Calculations on cesium iron selenide (CsFeSe2) in C2/c with r2SCAN+rVV10 yield a formation energy from the elements of -0.92 eV/atom.